Formula  Symmetry  Case  Functional  Remark  Result
CsFeCl4 (cesium tetrachloroferrate(III))  Pnma  (001) facet, Cl-terminated, with Cl and CsCl2 beneath, from the bulk band edges  HSE06  -  valence band maximum below the vacuum level 8.50 eV
Na3Tm2InSe6  C2/m  Zr on Tm's site  HSE06  further charges may be stable; 4f levels left out  charge-state transition level (+/0) referenced to the VBM 1.81 eV; charge-state transition level (+/0) under the CBM 0.39 eV